First-principles data

Formula; Space group; System; Functional; Result
PtAl2; Fm-3m; fluorite-type structure, under a constant hydrostatic tension of 2 GPa, in shear on (001) along [110], other stresses relaxed, stress and strain counted from the hydrostatic state; GGA-PBEsol; "true shear stress (at 1.4% shear strain) 0.68 GPa; true shear stress (at 3.5% shear strain) 1.59 GPa; true shear stress (at 7% shear strain) 3.20 GPa; true shear stress (at 10.5% shear strain) 4.68 GPa"
nickel monoaluminide; Pm-3m; in shear on (110) along [1-10], other stresses relaxed; GGA-PBEsol; "true shear stress (at 42% shear strain) 15.8 GPa; true shear stress (at 45.5% shear strain) 18.0 GPa"
cadmium(II) telluride; F-43m; in shear on (001) along [110], other stresses relaxed; r²SCAN; "true shear stress (at 1.4% shear strain) 0.28 GPa; true shear stress (at 3.5% shear strain) 0.70 GPa; true shear stress (at 7% shear strain) 1.38 GPa; true shear stress (at 10.5% shear strain) 2.04 GPa; true shear stress (at 14% shear strain) 2.65 GPa; true shear stress (at 17.5% shear strain) 3.21 GPa"
boron monoarsenide; F-43m; under a constant hydrostatic pressure of 4 GPa, in shear on (111) along [11-2], other stresses relaxed, stress and strain counted from the hydrostatic state; GGA-PBEsol; "true shear stress (at 1.4% shear strain) 1.63 GPa; true shear stress (at 3.5% shear strain) 3.97 GPa; true shear stress (at 7% shear strain) 7.53 GPa; true shear stress (at 10.5% shear strain) 10.5 GPa; true shear stress (at 14% shear strain) 12.7 GPa; true shear stress (at 17.5% shear strain) 14.4 GPa"
titanium monoaluminide; P4/mmm; L10 structure, in shear on (111) along [11-2], other stresses relaxed; RPBE; "true shear stress (at 1.4% shear strain) 0.70 GPa; true shear stress (at 3.5% shear strain) 1.65 GPa; true shear stress (at 7% shear strain) 2.82 GPa; true shear stress (at 10.5% shear strain) 3.75 GPa"
TiSi2; Cmcm; C49 structure, axes a < c < b, in shear on (010) along [100], other stresses relaxed; RPBE; "true shear stress (at 1.4% shear strain) 1.49 GPa; true shear stress (at 3.5% shear strain) 3.68 GPa; true shear stress (at 7% shear strain) 7.16 GPa; true shear stress (at 10.5% shear strain) 10.2 GPa; true shear stress (at 14% shear strain) 12.6 GPa; true shear stress (at 17.5% shear strain) 14.0 GPa"
cadmium(II) selenide; P6₃mc; wurtzite structure, in shear on (0001) along [2-1-10], other stresses relaxed; r²SCAN; "true shear stress (at 1.4% shear strain) 0.18 GPa; true shear stress (at 3.5% shear strain) 0.45 GPa; true shear stress (at 7% shear strain) 0.88 GPa; true shear stress (at 10.5% shear strain) 1.28 GPa; true shear stress (at 14% shear strain) 1.63 GPa; true shear stress (at 17.5% shear strain) 1.93 GPa"